Simulation summary

With r2SCAN+rVV10, we obtain for NaTlCl2 [R-3m] a nearest neighbours (Na–Cl) of 2.81 Å and a nearest neighbours (Tl–Cl) of 3.17 Å.

Calculations on La4In3Ge [Pmm2] with r2SCAN yield an electrons per atom (filled shells, La 5d) of 2.0, a band centre from the Fermi level (filled shells, La 5d) of -1.39 eV, an electrons per atom (filled shells, La 4f) of 0.1, a band centre from the Fermi level (filled shells, La 4f) of -1.01 eV, an electrons per atom (filled shells, In 5s) of 1.1 and a band centre from the Fermi level (filled shells, In 5s) of -5.24 eV.

Calculations on Pd4SiP [Pnma] with r2SCAN yield a field gradient Vzz (Si) of 0.65 ×10²¹ V/m², a field gradient's asymmetry (Si) of 0.52, a field gradient Vzz (P) of -2.60 ×10²¹ V/m² and a field gradient's asymmetry (P) of 0.41.

With r2SCAN+rVV10, we obtain for Sr2InAlTe5 [Cmc21] a mean Bader basin volume (Sr) of 20.8 Å³, a mean Bader basin volume (In) of 20.9 Å³, a mean Bader basin volume (Al) of 8.3 Å³ and a mean Bader basin volume (Te) of 44.9 Å³.

With r2SCAN+rVV10, we obtain for Ba2GaGeP [P21/m] a quadrupole coupling size (Ge) of 18.3 MHz, a highest NQR line (Ge) of 2.84 MHz, a field gradient Vzz (P) of -4.77 ×10²¹ V/m² and a field gradient's asymmetry (P) of 0.86.

With r2SCAN, we obtain for CaLaY2 [P4mm] a nearest neighbours (Y–Y) of 3.53 Å, a nearest neighbours (La–Y) of 3.64 Å and a nearest neighbours (Ca–Ca) of 3.75 Å.

With r2SCAN+U, we obtain for Ce4PuO10 [I4/mmm] a sizes of spin moments (with spin-orbit coupling, Pu) of 3.46 μB.

Calculations on Au5Zn4 [P63/mcm] with r2SCAN yield a formation energy of -0.2 eV per atom.

With r2SCAN, we obtain for HfMnIrAl [I-4m2] a volume of 16 Å³ per atom.

Calculations on NdTb3S6 [P21/m] with r2SCAN yield a distance to the next valence band of 0.34 eV.

Calculations on TiV5Ir2 [P-4m2] with r2SCAN yield a colour CIELAB (L*) of 84, a colour CIELAB (a*) of 1, a colour CIELAB (b*) of 3 and a colour CIELAB (C*) of 3.

With r2SCAN, we obtain for AgZnAl2 [P4mm] a resistivity times mean free path along worst axis of 9.28 ×10⁻¹⁶ Ω m².